rev-vdW-DF2 predicts that SiH4 adsorbed on Mo(321) precovered with 3.6 N(CH3)2 per nm² (1.11 nm² cell) (remark: an adsorbed state may be short-lived; only a state on top of the layer, and a chemisorbed one may have been missed; it may split as it lands) has a net Bader charge on the adsorbate of 0.00 e, a work function change on adsorption of 0.07 eV and a highest harmonic wavenumber of the adsorbate of 2182 cm-1. rev-vdW-DF2 predicts that CH3O adsorbed on a (111) iridium surface already carrying 1.9 acetylacetonate groups per square nanometer (1.61 nm² cell, acac: acetylacetonate) has a net Bader charge on the adsorbate of -0.43 e, a work function change on adsorption of -0.01 eV and a highest harmonic wavenumber of the adsorbate of 2909 cm-1.